| crystal | system | method | result |
|---|---|---|---|
| aqueous [In(H2PO2)(H2O)5]²⁺ | octahedral, singlet, ligand bound by 1 O; ligand, in any protonation state: hypophosphite | B3LYP-D4/C-PCM with no outer waters | O–H distance for the bond involving the most positive hydrogen atom 0.974 Å; ZPE correction 399.8 kJ/mol; coordination number of indium 6 |
| [VO₂(C₄H₆O₆)(H₂O)₃]+ in aqueous media | distorted octahedral, singlet, ligand bound by 1 carboxyl O, protonated at alcohol O ×2 and carboxyl O ×2; ligand, in any protonation state: L-tartrate | B3LYP-D4/C-PCM with no outer waters | O–H distance for the bond involving the most positive hydrogen atom 0.973 Å; ZPE correction 522.1 kJ/mol; coordination number of vanadium 6 |
| [SbCl₅(H₂O)] (solvent: water) | geometry: octahedral, multiplicity: 1 | B3LYP-D4/C-PCM with no outer waters | O–H distance for the bond involving the most positive hydrogen atom 0.977 Å; ZPE correction 81.6 kJ/mol; coordination number of antimony 6 |
| aqueous [Fe(HP2O7)(OH)(H2O)3]⁻ | octahedral, sextet, ligand bound by 2 phosphoryl O, protonated at phosphoryl O; ligand, in any protonation state: pyrophosphate | B3LYP-D4/C-PCM with no outer waters | O–H distance for the bond involving the most positive hydrogen atom 0.971 Å; ZPE correction 339.0 kJ/mol; coordination number of iron 6 |
| aqueous [SbOF(OH)₄]²⁻ ion | geometry: octahedral, multiplicity: 1 | B3LYP-D4/C-PCM with no outer waters | O–H distance for the bond involving the most positive hydrogen atom 0.970 Å; ZPE correction 147.1 kJ/mol; coordination number of antimony 6 |
| [Mn(C₂O₄)(H₂O)₄] (solvent: water) | octahedral, sextet, ligand bound by 2 carboxyl O; ligand, in any protonation state: oxalate | B3LYP-D4/C-PCM with no outer waters | O–H distance for the bond involving the most positive hydrogen atom 0.971 Å; ZPE correction 316.5 kJ/mol; coordination number of manganese 6 |
| [AlBr(H₂O)₅]²⁺ in aqueous solution | geometry: octahedral, multiplicity: 1 | B3LYP-D4/C-PCM with no outer waters | O–H distance for the bond involving the most positive hydrogen atom 0.974 Å; ZPE correction 336.8 kJ/mol; coordination number of aluminum 6 |
| [Mn(NH₃)₃(OH)(H₂O)]+ in aqueous media | trigonal bipyramidal, sextet | B3LYP-D4/C-PCM with no outer waters | O–H distance for the bond involving the most positive hydrogen atom 0.970 Å; ZPE correction 386.7 kJ/mol; coordination number of manganese 5 |
| aqueous [SnCl3(OH)]²⁻ | seesaw, singlet | B3LYP-D4/C-PCM with no outer waters | O–H distance for the bond involving the most positive hydrogen atom 0.973 Å; ZPE correction 37.4 kJ/mol; coordination number of tin 4 |
| [NiCl₂(OH)(H₂O)₃]⁻ in aqueous solution | six-coordinate octahedral, total spin 1 | B3LYP-D4/C-PCM with no outer waters | O–H distance for the bond involving the most positive hydrogen atom 0.971 Å; ZPE correction 229.7 kJ/mol; coordination number of nickel 6 |
| [Ga(NO₂)(H₂O)₅]²⁺ in aqueous solution | octahedral, singlet, ligand bound by 1 O; ligand, in any protonation state: nitrite | B3LYP-D4/C-PCM with no outer waters | O–H distance for the bond involving the most positive hydrogen atom 0.974 Å; ZPE correction 359.9 kJ/mol; coordination number of gallium 6 |
| [VF₄(H₂O)₂] (solvent: water) | doublet state, octahedral geometry | B3LYP-D4/C-PCM with no outer waters | O–H distance for the bond involving the most positive hydrogen atom 0.972 Å; ZPE correction 153.1 kJ/mol; coordination number of vanadium 6 |